Computed values

When EuSbO4 (P21/c) is calculated with r²SCAN+rVV10, the volume is 13 Å³ per atom.
We ran r²SCAN+rVV10 on Bi2Sb2Te3 (R-3m) and found that its volume is 34 Å³ per atom.